Simulation summary

## amorphous InGaZnO_x (In/Ga/Zn molar ratio 2/1/3), nearest metal to an H on metal at an O vacancy holding two H (charge 0)
LAK ΔSCF on r2SCAN geometries results
remark: not checked against measurements; a learned potential made the glass
mean In 3d core-level binding-energy shift over 7 In sites (relative to the In mean in the defect-free film): 0.00 eV
In 3d binding energy minus its mean value in the defect-free film (minimum over 7 In sites): -0.36 eV
maximum ΔE<sub>B</sub>(In 3d) over 7 In-occupied sites, referenced to the mean for In in the defect-free film: 0.30 eV
1σ spread of the In 3d core-level binding-energy shift over 7 sites where that atom is In: 0.20 eV
chemical shift of the In 3d binding energy with respect to its average in the defect-free film, averaged over the 3 In atoms bound to 4 O and 1 H: 0.10 eV
chemical shift of the In 3d binding energy with respect to its average in the defect-free film, averaged over the 4 In atoms bound to 5 O and 1 H: -0.07 eV